Calculations on CdBeSi<sub>2</sub>As<sub>4</sub> in No. 82 with HSE06 + SOC yield an intrinsic S at T = 900 K (DOS scattering model) of 271 uV/K.

With r2SCAN+U, we obtain for magnesioferrite (magnesium ferrite) a vib. free energy (50 K) of 69 meV per atom, a vib. free energy (100 K) of 68 meV per atom, a vib. free energy (200 K) of 62 meV per atom, a vib. free energy (298 K) of 48 meV per atom, a vib. free energy (600 K) of -28 meV per atom and a vib. free energy (1000 K) of -185 meV per atom.

Calculations on Fe2SiO4 in Pnma with r2SCAN+U yield a Fe root mean square displacement (1D RMSD) at 298 K of 0.078 Å, a Si root mean square displacement (1D RMSD) at 298 K of 0.067 Å and an O root mean square displacement (1D RMSD) at 298 K of 0.085 Å.

With DFT (r2SCAN), we obtain for AlCuGeS<sub>4</sub> in No. 82 (300 K) a Λ<sub>median</sub> of heat-carrying phonons of 140 nm, a median heat-carrier speed of 2.9 km/s and a median heat-carrier lifetime of 47 ps.

Calculations on CB electrons in palladium(II) sulfite in No. 11 with r2SCAN + SOC (remark: The undoped crystal's own electrons and holes change the coefficient by 10 μV/K or more up to 10¹⁸ per cm³ at 900 K, and the second set's often at heavier doping and lower temperature too. Those values hang on the gap, and on giving electrons and holes the same relaxation time. r2SCAN usually makes a gap too narrow. HSE06 gives these bands a gap of 2.38 eV) yield a Seebeck coefficient S at T = 300 K and doping concentration 1e+18 cm⁻³ of -532 uV/K, a Seebeck coefficient S at T = 300 K and doping concentration 1e+19 cm⁻³ of -335 uV/K, a Seebeck coefficient S at T = 300 K and doping concentration 1e+20 cm⁻³ of -146 uV/K and a Seebeck coefficient S at T = 300 K and doping concentration 1e+21 cm⁻³ of -34 uV/K.

With r2SCAN+rVV10, we obtain for Ba3Al2P4 in C2/c (at 600 K) a cubic anharmonicity of the forces at classical thermal amplitudes as a percentage of the harmonic term of 28, a percent of heat-carrying phonon scattering due to four-phonon processes of 15 and a percentage of lattice thermal conductivity from wave-like tunnelling of 18.

With DFT (r2SCAN), we obtain for CuZn2F8 in C2/m (at 300 K) a phonon frequency at 50% of cumulative κ<sub>lat</sub> (grain size 100 nm) of 69 1/cm and a phonon frequency at 90% of cumulative κ<sub>lat</sub> (grain size 100 nm) of 287 1/cm.

With HSE06 + SOC, we obtain for p-type conduction in Nb<sub>2</sub>MgO<sub>4</sub> in No. 57 a maximum PF/τ at 900 K with a Seebeck coefficient of at least 100 μV/K in magnitude of 17 ×10¹⁰ W/(m K² s).

With r2SCAN + SOC, we obtain for electrons in Cu2ZnSnSe3S in Cm (remark: The undoped crystal's own electrons and holes change the coefficient by 10 μV/K or more up to 10¹⁸ per cm³ at 300 K, up to 10¹⁹ at 600 K and up to 10¹⁹ at 900 K, and the second set's often at heavier doping and lower temperature too. Those values hang on the gap, and on giving electrons and holes the same relaxation time. r2SCAN usually makes a gap too narrow. HSE06 gives these bands a gap of 0.68 eV) a Seebeck coefficient S at T = 600 K and doping concentration 1e+18 cm⁻³ of -72 uV/K, a Seebeck coefficient S at T = 600 K and doping concentration 1e+19 cm⁻³ of -118 uV/K and a Seebeck coefficient S at T = 600 K and doping concentration 1e+20 cm⁻³ of -110 uV/K.

With r2SCAN + SOC, we obtain for CB electrons in NbInBa<sub>4</sub>O<sub>8</sub> in No. 65 a Seebeck coefficient S at T = 300 K and doping concentration 1e+18 cm⁻³ of -538 uV/K, a Seebeck coefficient S at T = 300 K and doping concentration 1e+19 cm⁻³ of -342 uV/K, a Seebeck coefficient S at T = 300 K and doping concentration 1e+20 cm⁻³ of -161 uV/K and a Seebeck coefficient S at T = 300 K and doping concentration 1e+21 cm⁻³ of -70 uV/K.

Calculations on Sn<sub>2</sub>PdBa<sub>3</sub>O<sub>9</sub> in No. 164 (300 K) with DFT (r2SCAN) yield a lattice thermal conductivity along the a axis of 2.9 W/(m·K), a lattice thermal conductivity along the b axis of 2.9 W/(m·K) and a κ<sub>L</sub>,c of 2.1 W/(m·K).

Calculations on FeSr<sub>4</sub>SbO<sub>8</sub> in No. 65 with r2SCAN+U yield an E above hull of 0.0 meV per atom, a D<sub>calc</sub> of 5.51 g/cc and a DFT+SOC formation energy of -2.650 eV per atom.

Calculations on CB electrons in TaLaBa<sub>2</sub>O<sub>6</sub> in No. 14 with r2SCAN + SOC yield a maximum PF/τ at 300 K with a Seebeck coefficient of at least 100 μV/K in magnitude of 14 ×10¹⁰ W/(m K² s).

With DFT (r2SCAN), we obtain for alpha-tungsten monoboride a W root mean square displacement (1D RMSD) at 298 K of 0.044 Å and a B root mean square displacement (1D RMSD) at 298 K of 0.062 Å.

With r2SCAN+U, we obtain for VCrSc<sub>2</sub>O<sub>6</sub> in No. 146 a constant-volume specific heat capacity at 298 K of 0.645 kJ/(kg K).

With DFT (r2SCAN), we obtain for Al<sub>2</sub>Cd<sub>3</sub>Si<sub>3</sub>O<sub>12</sub> garnet an averaged Cd self-IFC of 155 N/m, an averaged Al self-IFC of 285 N/m, an averaged Si self-IFC of 679 N/m and an averaged O self-IFC of 294 N/m.

Calculations on CaZrN2 in R-3m with DFT (r2SCAN) yield a Ca root mean square displacement (1D RMSD) at 0 K of 0.043 Å, a Zr root mean square displacement (1D RMSD) at 0 K of 0.034 Å and a N root mean square displacement (1D RMSD) at 0 K of 0.054 Å.

Calculations on BaTaF7 in P21/m, no. 11 (evaluated at temperature T = 300 K) with DFT (r2SCAN) yield a Λ<sub>median</sub> of heat-carrying phonons of 2.3 nm, a median heat-carrier speed of 1.7 km/s and a median heat-carrier lifetime of 1.4 ps.

Calculations on SrGeSeO<sub>6</sub> in No. 149 (600 K) with DFT (r2SCAN) yield a Λ<sub>median</sub> of heat-carrying phonons of 14 nm, a median heat-carrier speed of 3.4 km/s and a median heat-carrier lifetime of 4.5 ps.

Calculations on AlPSe<sub>4</sub> in No. 23 (600 K) with r2SCAN+rVV10 yield a phonon frequency at 50% of cumulative κ<sub>lat</sub> (grain size 100 nm) of 82 1/cm and a phonon frequency at 90% of cumulative κ<sub>lat</sub> (grain size 100 nm) of 188 1/cm.

Calculations on IrAlLaO<sub>6</sub> in No. 163 with DFT (r2SCAN) yield an enthalpy of formation of -2.3 eV per atom.

With r2SCAN and r2SCAN+rVV10, we obtain for AlGaSrTe<sub>4</sub> in No. 125 a highest infrared-active longitudinal optical mode frequency of 352 1/cm.

With DFT (r2SCAN), we obtain for SnZn<sub>2</sub>GeN<sub>4</sub> in No. 82 (600 K) a phonon frequency at 50% of cumulative κ<sub>lat</sub> (grain size 100 nm) of 92 1/cm and a phonon frequency at 90% of cumulative κ<sub>lat</sub> (grain size 100 nm) of 183 1/cm.

With r2SCAN+U and HSE06, we obtain for CoLa<sub>3</sub>O<sub>6</sub> in No. 36 a wavenumber ν̃ of the most intense IR line of 274 1/cm, an intensity of the strongest infrared line of 998 km/mol, a combined IR intensity of all vibrational modes of 8793 km/mol and a highest infrared-active longitudinal optical mode frequency of 667 1/cm.